Calculated properties

compound & space group & system & functional & remark & result \\
\hline
AgAuGeO2 & C2/c & - & DFT-PBEsol & - & hole mass (harmonic mean over directions) 0.420 m_e \\
RuPS & P21/c & - & DFT-PBEsol & - & hole mass (harmonic mean over directions) 0.678 m_e \\
CeSnO4 & P4/nmm & (2+2) SL & r²SCAN+D3(BJ)-ATM & - & hole mass (harmonic mean over directions) 1.343 m_e \\
LiAuSe & Cmcm & - & TM & - & hole mass (harmonic mean over directions) 0.457 m_e \\
AlSiSb & P3m1 & - & DFT-HSE06 & - & hole mass (harmonic mean over directions) 0.213 m_e \\
delafossite CuGaO2 & R-3m & - & DFT-HSE06 & - & hole mass (harmonic mean over directions) 2.313 m_e \\
CsKRbAu3As2 & R3m & (1+1) SL & DFT-r2SCAN & - & hole mass (harmonic mean over directions) 0.590 m_e \\
GeSeS & Pc & (1+1) SL & rev-vdW-DF2 & - & hole mass (harmonic mean over directions) 0.482 m_e \\
TiSnS4 & P2221 & (2+2) SL & DFT-PBEsol & - & hole mass (harmonic mean over directions) 1.527 m_e \\
TlRbLi2TeSe & P4mm & (1+1) SL & r²SCAN-L & doubtful & hole mass (harmonic mean over directions) 0.613 m_e \\
Th2SnPbS6 & Pm & (1+1) SL & DFT-PBEsol & - & hole mass (harmonic mean over directions) 0.732 m_e \\
LaScAl2O6 & P4/mmm & (1+1) SL & DFT-PBEsol & - & hole mass (harmonic mean over directions) 0.825 m_e; shear modulus (Hill average) 128.0 GPa; Young's modulus (Hill average) 319.5 GPa; Poisson's ratio (Hill average) 0.248; longitudinal speed of sound in a polycrystal 8.335 km/s; transverse speed of sound in a polycrystal 4.823 km/s \\
alpha-cristobalite GeO2 & - & - & DFT-r2SCAN & - & hole mass (harmonic mean over directions) 2.639 m_e \\
LaLuV2O8 & I-4m2 & (1+1) SL & WC & doubtful & hole mass (harmonic mean over directions) 4.164 m_e \\
In2NbVO8 & Amm2 & (1+1) SL & DFT-PBEsol & - & hole mass (harmonic mean over directions) 1.637 m_e \\
Cd4S2SeTe & I-4 & - & DFT-PBEsol & - & hole mass (harmonic mean over directions) 0.205 m_e; median energy of the optical transitions 4.534 eV \\
SnSe2 & I-42d & - & mBJ & - & hole mass (harmonic mean over directions) 0.753 m_e \\
SrCaAg2P2 & P-3m1 & - & HSEsol & - & hole mass (harmonic mean over directions) 0.123 m_e \\
ZnCN2 & R-3m & - & rVV10 & doubtful & hole mass (harmonic mean over directions) 0.906 m_e \\
KRbCu2C4 & P4/mmm & (1+1) SL & DFT-r2SCAN & - & hole mass (harmonic mean over directions) 1.005 m_e \\
SrCaGe2O6 & P4/mmm & 1 + 1 superlattice & AM05 & doubtful & hole mass (harmonic mean over directions) 0.902 m_e \\
Rb2Pt3S4 & Fmmm & - & MS2 & doubtful & hole mass (harmonic mean over directions) 1.195 m_e \\
Ir2Sn2SeS & Pc & 2 + 2 superlattice & DFT-r2SCAN & doubtful & hole mass (harmonic mean over directions) 0.334 m_e \\
LaYAu2O4 & P-6m2 & (2+2) SL & mBJ & doubtful & hole mass (harmonic mean over directions) 3.224 m_e \\